crystal; system; functional; result
adsorbed NH3 on the (111) surface of molybdenum; in-plane cell area 1.2 nm²; optB88-vdW//rev-vdW-DF2; "mean adsorption energy per adsorbate (negative if bound) (0.8 per nm²) -1.09 eV; mean adsorption energy per adsorbate (negative if bound) (3.3 per nm²) -0.98 eV; mean adsorption energy per adsorbate (negative if bound) (5.8 per nm²) -0.86 eV; mean adsorption energy per adsorbate (negative if bound) (7.5 per nm²) -0.75 eV; mean adsorption energy per adsorbate (negative if bound) (9.2 per nm²) -0.63 eV"
adsorbed PF3 on the (0001) surface of ruthenium; in-plane cell area 1.02 nm²; r2SCAN+rVV10//rev-vdW-DF2; mean adsorption energy per adsorbate (negative if bound) (6.9 per nm²) -1.70 eV
adsorbed NH3 on the (111) surface of rhodium; in-plane cell area 1.01 nm²; optB88-vdW//rev-vdW-DF2; "mean adsorption energy per adsorbate (negative if bound) (1.0 per nm²) -1.13 eV; mean adsorption energy per adsorbate (negative if bound) (2.0 per nm²) -1.04 eV; mean adsorption energy per adsorbate (negative if bound) (3.0 per nm²) -0.97 eV; mean adsorption energy per adsorbate (negative if bound) (4.0 per nm²) -0.91 eV; mean adsorption energy per adsorbate (negative if bound) (5.0 per nm²) -0.78 eV; mean adsorption energy per adsorbate (negative if bound) (6.0 per nm²) -0.70 eV"